DFT results

Task: estimate the HSE06-D3//r2SCAN+rVV10 result for MeOH adsorbed on fluorinated rutile GeO2(110), with 5.6 terminal F and 5.6 bridging F per nm² (coverage 0.93 per nm², intact) (remark: not checked against measurements; the gap nearly closes, so it's sensitive to the cell and method; depends on the slab's thickness).
Answer: adsorption energy, defined as E(adsorbate/surface) − E(surface) − E(free adsorbate) -0.38 eV

Q: What does RPBE give for Mo migration along the hcp Ru (11-24)[1-100] symmetric tilt GB (remark: the same calculation in r2SCAN missed its lab check)?
A: The Q ∥ [1-100] (incl. any defect formation) is 2.83 eV, the Q ∥ [22-4-3] (incl. any defect formation) is 2.70 eV, the activation energy in the easiest direction minus the bulk value is -2.20 eV and the minimum Q_gb plus segregation energy, relative to lattice diffusion is -2.32 eV.

Q: What does rev-vdW-DF2 give for the surface reaction H2(ad) → 2 H(ad) on Ir(211) with coadsorbed acetylacetonate (acac) at 2.2 nm⁻² (1.82 nm² cell, acac: acetylacetonate) (remark: this method missed its lab check on clean surfaces' barriers; it may split as it lands; the saddle is mainly another motion than the bond's breaking)?
A: The activation barrier relative to the adsorbed reactant is 0.20 eV.

Task: estimate the r2SCAN result for interstitial O near the interface of SiO2 on the polar faces of GaN (3.0 Å into the GaN from interface 1, the Ga face, (0001), of GaN against SiO2, bonded to 4 Ga at charge +2, bonded to 3 Ga + 1 N at charge 0) (remark: one site in one model; includes a wider rearrangement of the stack; the defect moves or rebonds away from this site; the same calculation in HSE06 missed its lab check).
Answer: effective Hubbard correlation energy U of the defect at charge +1 0.94 eV

Q: What does ωB97M(2) with measured sublimation enthalpies give for the reaction Co(tmeda)Cl2(g) + 2 SiH(CH3)3(g) → Co(s) + tmeda(g) + 2 SiCl(CH3)3(g) + H2(g) (tmeda: tetramethylethylenediamine) (remark: the same calculation in ωB97M-V missed its lab check)?
A: The 298 K reaction enthalpy is -0.53 eV.

Task: estimate the PBEsol ΔSCF on r2SCAN+rVV10 geometries result for a Ti atom (in C2H8NOTi; bonded to O and N, and to 2 O of the surface) of the adsorbed product of the step (O)2Ti(NMe2)2* + H2O → (O)2Ti(NMe2)(OH)* + HNMe2 (earlier: Ti(NMe2)4 binds at O-H and loses NMe2 as HNMe2, then the grafted group loses NMe2 as HNMe2 to another O-H) on TiO2(001) (anatase, hydroxylated, terminal OH at 4.7 nm⁻²) (coverage 0.78 per nm²) (remark: its lab check passed, but had no case like this; the real surface's full reconstruction is left out; one NMe2 had taken a further hydrogen beforehand, which the equation doesn't show; its calibration, in a metal, may not carry over; the product may have lower forms; less sure, as electrons probably drifted into a level that the hole pulls down; less sure for a transition metal in a compound).
Answer: E_B(Ti 2p3/2) (adsorbate-free surface E_vac = 0, calibrated to one experimental line) 462.86 eV

Q: What does LDA on r2SCAN+rVV10 geometries give for an MFM capacitor at 0 V (ferroelectric: Pca21 Hf0.5Zr0.5O2 (001), both electrodes: Si-terminated CoSi2 (001)) (8 cation planes thick, ordered alloy, fluorite-type CoSi2 strained to fit the film, abrupt single-domain model, polarization counted from cubic fluorite, with 1/2 O added and 1/2 H added for each outermost cation at its top interface) (remark: not checked against measurements; the electrode is strained by up to 5.1%; an electrode reconstructed; electrons in the film probably pin an interface's barrier; such voltages were far off in lab checks, mostly with the wrong sign)?
A: The built-in potential V_bi (n-type Schottky barrier at the top electrode minus that at the bottom, at D = 0) is -0.04 V.

Q: What does r2SCAN give for the O interstitial neighboring a N substitutional (O_i–N_Si) in silicon (net spin 0 μB at charge +1 and 1 μB at charge 0)?
A: The mass-weighted displacement ΔQ between charge states +1 and 0 is 4.78 amu^½ Å and the ΔR_max between charge states +1 and 0 is 0.60 angstrom.

Q: What does r2SCAN give for substitutional Ta on the Ga site (TaGa) in β-gallia (on the Ga site with 6 O neighbours at a mean 2.00 Å, net spin 0 μB at charge +2 and 1 μB at charge +1) (remark: one charge would lose its carrier to a band; such values missed their lab check)?
A: The reorganization energy in charge state +2, from the optimized geometry of charge state +1 is 0.94 eV, the Huang–Rhys factor for lattice relaxation after the charge-state change +1 → +2, evaluated in charge state +2 is 19, the effective phonon energy ħΩ in charge state +2, along the +2/+1 configuration coordinate is 43 meV and the effective phonon energy ħΩ in charge state +1, along the +2/+1 configuration coordinate is 35 meV.

Q: What does r2SCAN give for substitutional Pt on the C site (PtC) in zirconium monocarbide (Fm-3m)?
A: The partial charge on platinum from Bader analysis is -1.45 e, the magnetic moment on the Pt atom is 0 μ_B, the defect relaxation volume is 16.6 Å³ and the d_min(Pt-Zr) is 2.56 angstrom.

Q: What does r2SCAN on HSE06 geometries give for substitutional Zr on the Si site neighboring substitutional Al on the Si site (ZrSi–AlSi) in quartz (silicon dioxide) (P3_221) (charge 0, spin 1/2, about C1 symmetry, nucleus: Si with 4 O at 1.60 to 1.62 Å, 3.46 Å from the atom with the most spin) (remark: HSE06, which gave the structure, may spread the hole too far; the isotropic part lacks core polarization)?
A: The ²⁹Si isotropic hf coupling (A_xx + A_yy + A_zz)/3 is 14.5 MHz and the anisotropic part b of the silicon-29 hyperfine interaction (where A∥ = a + 2b) is -0.70 MHz.

Q: What does rev-vdW-DF2//r2SCAN+rVV10 give for the reaction Ba* + 2 F* + Si(CH3)3(OCH3)(g) → Ba vacancy + BaF(OCH3)(g) + SiF(CH3)3(g) at a top Ba atom (originally bonded to 7 F) on BaF2 (111) surface (1.48 nm² cell) (remark: r2SCAN+rVV10 missed its lab check on which materials etch)?
A: The overall energy of reaction per atom etched is 5.72 eV.

Q: What does DD-PBE0 on HSE06 geometries give for the Cu interstitial neighboring substitutional N on the O site (Cu_i–N_O) in monoclinic hafnium dioxide (charge +1, spin 1/2, on the O site with 3 Hf at a mean 2.08 Å, about C1 symmetry, nucleus: Hf with 6 O at 2.05 to 2.23 Å and 1 N at 2.14 Å, 2.9 Å from the atom with the most spin) (remark: hardly checked against measurements for such a metal; the isotropic part lacks core polarization)?
A: The Hf-177 isotropic HFCC is -5.87 MHz and the ¹⁷⁷Hf anisotropic hyperfine parameter b (A∥ = a + 2b) is -0.16 MHz.

Q: What does HISS give for a regular Si-Si bond with added F near the interface of SiO2 on Si0.75Ge0.25(001) strained to Si (1.6 Å into the Si0.75Ge0.25 from interface 1) (remark: one site in one model; a metastable level in HSE06; its depth differs with its charge; the same calculation in HSE06 missed its lab check)?
A: The thermodynamic charge-state transition energy (+1/0) from the valence band top of Si0.75Ge0.25 is 1.17 eV and the thermodynamic charge-state transition energy (0/-1) from the valence band top of Si0.75Ge0.25 is 0.54 eV.

Q: What does HSE06+D3(BJ)//r2SCAN+rVV10 give for Bi_4 on clean Ge(100)-p(2×2) with buckled dimers (lowest form found, unreacted with the surface) (remark: the same calculation in r2SCAN+rVV10 missed its lab check)?
A: The mean adsorption energy per atom relative to free atoms (positive = exothermic) is 3.16 eV and the fragmentation energy, N → 2 + 2 atoms, both fragments adsorbed is 0.08 eV.

Q: What does r2SCAN+rVV10 give for rocksalt-structured AlN with 2.08% of its cation sites taken by Li and 4.17% by Hf (stress-free, one quasi-random Al45Hf2LiN48 cell)?
A: The mean Bader charge on Al atoms is 2.54 e, the mean Bader charge on Li atoms is 0.88 e, the mean Bader charge on Hf atoms is 2.40 e and the mean Bader charge on N atoms is -2.50 e.

Q: What does HSE06 give for C on O's site next to Cl on O's site in monoclinic ZrO2 (P21/c) (charge -2, spin 1/2, on the O site with 4 Zr at a mean 2.21 Å and the O site with 3 Zr at a mean 2.09 Å, about C1 symmetry, nucleus: Zr with 7 O at 2.06 to 2.29 Å, 5.55 Å from the atom with the most spin) (remark: hardly checked against measurements for such a metal; much of the isotropic part may be the PAW potential's error; the isotropic part is numerically unsure by about 3 MHz; the orbital term is left out, and may be large; the isotropic part lacks core polarization)?
A: The A(⁹¹Zr) principal value (smallest in magnitude) is -4.64 MHz, the intermediate-magnitude principal value of the ⁹¹Zr hyperfine tensor is -5.45 MHz and the largest-magnitude principal value of the ⁹¹Zr hyperfine tensor is -5.78 MHz.

Q: What does r2SCAN with a full core hole give for an O atom (neighbours Ga at 1.86 Å (which has 4 O), Zn at 1.89 Å (4 O), In at 2.15 Å (6 O)) in amorphous In-Ga-Zn oxide (In:Ga:Zn = 2:1:3) (defect-free, quenched sample 6, 1 eV broadening, energy scale calibrated to ZnO's measured peak) (remark: such values missed their lab check; a learned potential made the glass)?
A: The X-ray absorption onset E_onset at the O K edge (0.25 Mb criterion) is 532.34 eV, the centre of gravity of the oxygen K-edge X-ray absorption spectrum over 528–548 eV is 538.14 eV and the E_peak of the O K-edge absorption (single peak) is 534.7 eV.

Q: What does ωB97X-D3(BJ) give for the transition state of the gas-phase ligand metathesis of BH(CH3)2 with SiH4 yielding BH2CH3 and SiH3CH3 (singlet path)?
A: The r(Si–C) for the bond being formed is 2.06 angstrom and the Mayer bond order of the developing silicon–carbon bond is 0.61.

Q: What does RPBE-D3(0) on r2SCAN+rVV10 geometries give for one H atom on free-standing monolayer h-BN with a four-atom hole (one B and its three neighbours) (remark: r2SCAN+rVV10 missed the one such barrier measured; bonds of the sheet break open; only between two bound sites, not for getting free; leaving the opening costs more; partly strain, at r2SCAN+rVV10's lattice constant)?
A: The sheet-crossing barrier E_b referenced to the landing site is 0.23 eV.

Task: estimate the r2SCAN result for Ir impurity in diniobium nitride (P-31m) (rich limits set by the pure elements or spontaneous vacancies, ignoring other compounds) (remark: this method missed its lab check).
Answer: equilibrium activation energy Q for diffusion via Nb vacancies in the Nb-rich limit, measured from its lowest-energy site 5.32 eV and equilibrium activation energy for diffusion by the Nb vacancy mechanism, relative to its most stable site (N-rich limit) 3.74 eV

Q: What does HSE06 give for N_O defect near the interface between amorphous SiO2 and the amorphous InGaZnO4 beneath it (3.0 Å into the amorphous InGaZnO4 from interface 1, at a site bonded to 1 Ga + 1 In + 2 Zn) (remark: one site in one model; a metastable level; the glass itself may hold the carrier; includes a wider rearrangement of the stack; not converged with the cell's size; its depth differs with its charge; this method missed its lab check; includes rebonding)?
A: The vertical CTL (0 → +1) referenced to the VBM of a-InGaZnO4 is 0.09 eV, the relaxation energy after the vertical transition from charge 0 to +1 is 2.44 eV and the mass-weighted displacement ΔQ between charge states +1 and 0 is 15.3 amu^½ Å.

Q: What does r2SCAN+rVV10 give for an SnS-type monolayer of GeTe (in a form with the polar displacement along the diagonal, on its own relaxed lattice) (remark: not checked against measurements; the gap closes, so it's sensitive to the k-mesh)?
A: The energy relative to the polar phase is 23.53 meV per 4-atom cell.

Q: What does PW6B95-D3(BJ)//ωB97X-D3(BJ) give for gaseous Co(SiCl3)Cl (remark: a ground state's spin is unsure)?
A: The energy of the doublet relative to the quartet is 19.3 kJ/mol.